[r²SCAN-D4//ωB97X-D3(BJ)] gas-phase protolysis Cu(hfac)(vtms) + N2H4 → Cu(NH2NH)(vtms) + Hhfac, Hhfac: hexafluoroacetylacetone (enol), hfac: hexafluoroacetylacetonate, vtms: vinyltrimethylsilane, SiC5H12 (remark: the same calculation in ωB97M-V missed its lab check on transition metals' reaction enthalpies): molar reaction enthalpy Δ_rH at T = 298 K = 156.2 kJ/mol
[ωB97M-V//ωB97X-D3(BJ)] the gas-phase protolysis Rh(EtCp)(CO)2 + HBr → RhBr(CO)2 + EtCpH, EtCpH: 1-ethylcyclopentadiene (remark: this method missed its lab check on transition metals' reaction enthalpies): molar reaction enthalpy Δ_rH at T = 298 K = 82.1 kJ/mol, molar Gibbs energy change on reaction at 100 °C and a pressure of 1 bar = 65.1 kJ/mol, molar Gibbs energy change on reaction at 200 °C and a pressure of 1 bar = 60.5 kJ/mol, molar Gibbs energy change on reaction at 300 °C and a pressure of 1 bar = 56.1 kJ/mol, molar Gibbs energy change on reaction at 400 °C and a pressure of 1 bar = 51.8 kJ/mol
[CCSD(T)//ωB97X-D3(BJ)] homogeneous gas-phase protolytic reaction between HfH3F and H2 producing HfH4 and HF (remark: the same calculation in ωB97M-V missed its lab check on transition metals' reaction enthalpies): molar reaction enthalpy Δ_rH at T = 298 K = 244.1 kJ/mol
[CCSD(T)//ωB97X-D3(BJ)] vapor-phase oxidative addition (OA) step RhCl3 + N2H4 → Rh(NH2)2Cl3 (remark: the same calculation in ωB97M-V missed its lab check on transition metals' reaction enthalpies; a ground state's spin is unsure): molar reaction enthalpy Δ_rH at T = 298 K = -178.5 kJ/mol
[PW6B95-D3(BJ)//ωB97X-D3(BJ)] exchange reaction Si(CH3)3(OCH3)(g) + Al(CH3)3(g) → Si(CH3)4(g) + Al(CH3O)(CH3)2(g) (remark: not checked against measurements): molar reaction enthalpy Δ_rH at T = 298 K = -37.8 kJ/mol
[ωB97M-V//ωB97X-D3(BJ)] reaction Ta(CH3)3Cl2(g) + SiH3N(CH3)2(g) → Ta(N(CH3)2)(CH3)3Cl(g) + SiH3Cl(g) (ligand exchange) (remark: not checked against measurements): molar reaction enthalpy Δ_rH at T = 298 K = 21.3 kJ/mol, molar Gibbs energy change on reaction at 100 °C and a pressure of 1 bar = 24.9 kJ/mol, molar Gibbs energy change on reaction at 200 °C and a pressure of 1 bar = 25.7 kJ/mol, molar Gibbs energy change on reaction at 300 °C and a pressure of 1 bar = 26.5 kJ/mol, molar Gibbs energy change on reaction at 400 °C and a pressure of 1 bar = 27.2 kJ/mol
[CCSD(T)//ωB97X-D3(BJ)] the gas-phase ligand exchange GaH(CH3)2 + BH3 → GaH2(CH3) + BH2CH3 (remark: not checked against measurements): molar reaction enthalpy Δ_rH at T = 298 K = -16.0 kJ/mol
[CCSD(T)//ωB97X-D3(BJ)] exchange reaction SiHCl3(g) + SnCl4(g) → SiCl4(g) + SnHCl3(g) (remark: not checked against measurements): molar reaction enthalpy Δ_rH at T = 298 K = -13.8 kJ/mol
[ωB97M-V//ωB97X-D3(BJ)] gas-phase protolysis SiH(N(CH3)2)(OCH3)2 + CH3OH → Si(N(CH3)2)(OCH3)3 + H2: molar reaction enthalpy Δ_rH at T = 298 K = -112.5 kJ/mol, molar Gibbs energy change on reaction at 100 °C and a pressure of 1 bar = -93.2 kJ/mol, molar Gibbs energy change on reaction at 200 °C and a pressure of 1 bar = -88.0 kJ/mol, molar Gibbs energy change on reaction at 300 °C and a pressure of 1 bar = -83.0 kJ/mol, molar Gibbs energy change on reaction at 400 °C and a pressure of 1 bar = -78.1 kJ/mol
[r²SCAN-D4//ωB97X-D3(BJ)] MeCpPtMe3 + HBr gas-phase protolysis to Pt(CH3)3Br + MeCpH, MeCpH: 1-methylcyclopentadiene (remark: the same calculation in ωB97M-V missed its lab check on transition metals' reaction enthalpies): molar reaction enthalpy Δ_rH at T = 298 K = 15.2 kJ/mol
[ωB97M-V//ωB97X-D3(BJ)] vapor-phase oxidative addition (OA) step NiCl2 + H2S → NiH(SH)Cl2 (remark: this method missed its lab check on transition metals' reaction enthalpies; spin-contaminated; a species has a lower, rearranged form): molar reaction enthalpy Δ_rH at T = 298 K = 186.8 kJ/mol, molar Gibbs energy change on reaction at 100 °C and a pressure of 1 bar = 233.3 kJ/mol, molar Gibbs energy change on reaction at 200 °C and a pressure of 1 bar = 245.5 kJ/mol, molar Gibbs energy change on reaction at 300 °C and a pressure of 1 bar = 257.5 kJ/mol, molar Gibbs energy change on reaction at 400 °C and a pressure of 1 bar = 269.2 kJ/mol
[ωB97M-V//ωB97X-D3(BJ)] gas-phase ligand exchange Al(CH3CH(CH3)O)(CH3)2 + SiCl(CH3)3 → Al(CH3CH(CH3)O)(CH3)Cl + Si(CH3)4 (remark: not checked against measurements): molar reaction enthalpy Δ_rH at T = 298 K = -53.0 kJ/mol, molar Gibbs energy change on reaction at 100 °C and a pressure of 1 bar = -39.7 kJ/mol, molar Gibbs energy change on reaction at 200 °C and a pressure of 1 bar = -36.5 kJ/mol, molar Gibbs energy change on reaction at 300 °C and a pressure of 1 bar = -33.4 kJ/mol, molar Gibbs energy change on reaction at 400 °C and a pressure of 1 bar = -30.2 kJ/mol